1. HfO2: polar orthorhombic HfO2 with 1 O and 2 Ti added, and 2 Hf removed, in charge state −2, structure 932e7e: DFT (r2SCAN) relative energy (starting structure = 0) -0.32 eV
2. Si: silicon with 1 C, 2 N and 1 H added, and 1 Si removed, in charge state +1, structure 3fce0d: PBEsol relative energy (starting structure = 0) -2.69 eV
3. GaN: the GaN(10−10) surface with 2 O and 1 H added, and 1 N removed, structure 1a788d: PBEsol relative energy (starting structure = 0) -0.35 eV
4. InSe: monolayer InSe with 2 O added and 1 Se removed, structure 00f31d: PBEsol relative energy (starting structure = 0) -0.72 eV
5. Cu: the Cu(111) surface with 3 O added, structure c70007: DFT (r2SCAN) relative energy (starting structure = 0) -0.40 eV
6. InP(110) + 2 O + 2 H − 3 In (structure 362147): PBEsol relative energy (starting structure = 0) 0.52 eV
7. SiO2: α-quartz with 3 O added, in charge state −2, structure 516fbf: PBEsol relative energy (starting structure = 0) -0.64 eV
8. TiN: the TiN(001) surface with 3 O added, structure b2c7fd: PBEsol relative energy (starting structure = 0) -3.29 eV
9. Al2O3: α-Al2O3 with 2 N added and 1 O removed, in charge state −2, structure a189a6: DFT (r2SCAN) relative energy (starting structure = 0) 0.10 eV
10. Ge: germanium with 1 B, 1 C and 1 H added, and 2 Ge removed, structure 2be6c8: PBEsol relative energy (starting structure = 0) 0.70 eV
11. SiC: 4H-SiC with 3 O added and 1 C removed, in charge state +2, structure 7d0d4f: PBEsol relative energy (starting structure = 0) -2.18 eV
12. In2O3: In2O3 with 1 Ga, 1 O and 1 H added, and 1 In removed, in charge state +1, structure d258ff: PBEsol relative energy (starting structure = 0) -0.01 eV
13. WS2: monolayer WS2 with 3 W removed, structure 1f5eae: PBEsol relative energy (starting structure = 0) -0.39 eV
14. GaAs supercell with 1 extra As, 1 extra Zn, 1 extra H and 2 missing Ga (net charge −2, structure 293294): PBEsol relative energy (starting structure = 0) -0.68 eV